Simulation summary

[r2SCAN] SrHfGeO5 (No. 15), neutral vacant O site (Va_O), O-rich limit: formation enthalpy = 4.3 eV
[r2SCAN+rVV10] RuTe7Se32 (No. 1), (2 1 0) surface: surface energy per unit area = 0.2 J/m^2